Calculated properties

Zr₃NiC (Cmcm, #63) | r²SCAN | ΔHf: -0.60 eV atom⁻¹
ZrTi₃Ni₂ (C2/m, #12) | r²SCAN | mean atomic volume: 15.6 Å^3/atom